optB88-vdW//rev-vdW-DF2 run on Langmuir–Hinshelwood reaction O* + H₂O* → 2 OH* on Pt(111) (remark: the same calculation in rev-vdW-DF2 missed its lab check; the top lies below the separated reactants or products) finished: E_a relative to separately adsorbed reactants = 0.35 eV
optB88-vdW//rev-vdW-DF2 run on reaction MoHCp(CO)3* + O* → MoH(cyclo[CCHCHCHCH])(CO)3* + OH* on Mo(110) (remark: the same calculation in rev-vdW-DF2 missed its lab check; a much lower path may exist) finished: E_a relative to separately adsorbed reactants = 3.06 eV
rev-vdW-DF2 run on CH₂* + O* -> CH* + OH* on Rh (211) (remark: this method missed its lab check) finished: E_a relative to separately adsorbed reactants = 0.91 eV
RPBE//rev-vdW-DF2 run on Ta(CH₃)₂(a) + H(a) → Ta(CH₃)(a) + CH₄(a) on TaSi₂(101̄2) (Si-terminated) finished: E_a relative to separately adsorbed reactants = 0.67 eV
rev-vdW-DF2 run on the reaction Ir(hfac)(CO)2* + O* → Ir(CO)2* + CF3C(O)2CHC(CF3)O* on Ir(211), hfac: hexafluoroacetylacetonate (remark: this method missed its lab check; the path may rise further; only an estimate, as no saddle converged) finished: E_a relative to separately adsorbed reactants = 1.79 eV
rev-vdW-DF2 run on reaction between adsorbed acetylacetonate and adsorbed atomic oxygen forming CH₃C(O)CHC(CH₂)O* and OH* on Co(0001), acac: acetylacetonate (remark: this method missed its lab check; the barrier may be too low, as DFT didn't follow the whole path) finished: E_a relative to separately adsorbed reactants = 1.08 eV
rev-vdW-DF2 run on the reaction AlH(CH3)2* + TaBr5* → AlH(CH3)2Br* + TaBr4* on Al-terminated Al3Ta(110) (remark: this method missed its lab check; further bonds break past the saddle) finished: E_a relative to separately adsorbed reactants = 0.24 eV
rev-vdW-DF2 run on reaction of adsorbed cyclo[C(CHCH₂)CHCHCHCHCH] with adsorbed O to adsorbed cyclo[C(CHCH)CHCHCHCHCH] and OH on Ru(101̄1) (remark: this method missed its lab check) finished: E_a relative to separately adsorbed reactants = 1.41 eV
optB88-vdW//rev-vdW-DF2 run on surface reaction NbBr₅* + SiCl₃* ⟶ NbBr₄* + SiBrCl₃* on the Si-terminated NbSi₂(101̄2) slab (remark: the same calculation in rev-vdW-DF2 missed its lab check; further bonds break past the saddle) finished: E_a relative to separately adsorbed reactants = 0.94 eV
optB88-vdW//rev-vdW-DF2 run on surface step NH₃* + F* → NH₂* + HF* on the Al/Ni-terminated (110) face of NiAl (remark: the same calculation in rev-vdW-DF2 missed its lab check) finished: E_a relative to separately adsorbed reactants = 1.42 eV
optB88-vdW//rev-vdW-DF2 run on reaction Zr(N(CH3)2)2* + H* → Zr(N(CH3)2)* + HN(CH3)2* on Si-terminated ZrSi2(021) (axes c < a < b) (remark: the same calculation in rev-vdW-DF2 missed its lab check; the saddle is only one stage's, and another may be higher; DFT didn't follow the whole path) finished: E_a relative to separately adsorbed reactants = 1.14 eV
r2SCAN+rVV10//rev-vdW-DF2 run on reaction Cu(cod)* + O* → Cu* + cyclo[CH(O)CH2CH2CHCHCH2CH2CH]* on Cu(111), cod: 1,5-cyclooctadiene (remark: the same calculation in rev-vdW-DF2 missed its lab check; the saddle is only one stage's, and another may be higher; the barrier may be too low, as DFT didn't follow the whole path; DFT didn't follow the whole path) finished: E_a relative to separately adsorbed reactants = 1.34 eV